Simulation summary

Task: estimate the r2SCAN+rVV10 result for zb Al₀.₆₇Sc₀.₃₃N with 4.17% anion substitution by As (zero external stress, random alloy modelled by one Al₃₂Sc₁₆N₄₆As₂ SQS).
Answer: effective coordination number around As 4.0 and mean interatomic distance from As to its bonded neighbors 2.328 Å